Simulation summary

ilmenite-type MnNiO₃, neutral manganese vacancy, 40-atom supercell
functional: r2SCAN+rVV10
net spin moment of the cell: 7 μB
largest spin moment on one atom: 2.714 μB

HfNF (F4̄3m), (110) facet, thickness t = 9.1 Å
functional: HSE06@PBE
calculated band gap: 4.3 eV

Ge2Sn3Si3 (R3m)
functional: GFN1-xTB (tight binding)
elastic constant C44: 21.76 GPa
highest zone-centre vibration of the computed cell: 400.9 cm⁻¹

rutile TiO2 (P42/mnm)
functional: DFT-PBEsol
calculated smallest direct gap: 1.822 eV
observed: smallest direct gap = 3.2 eV (rutile)